Crystal	System	Functional	Remark	TS Ru···O distance (bond cleavage) [Å]	abs(ν$_{imag}$) at the TS, rigid slab [cm⁻¹]	Bader charge on the adsorbate in the transition state (net) [e]	ZPE difference between transition state and initial state [eV]
reaction Ru(CH3C(O)CHC(CH2)O)(acac)(CO)2* → Ru(acac)(CO)2* + CH3C(O)CHC(CH2)O* on Ru(10-11)	acac: acetylacetonate	rev-vdW-DF2	close to its periodic image, so may depend on the cell's size	2.64	60	-1.92	-0.05
dissociation of adsorbed RuO(OH) into adsorbed RuO and adsorbed OH on the Ru/Si-terminated (110) surface of CsCl-type RuSi	-	rev-vdW-DF2	-	2.78	63	-1.93	-0.03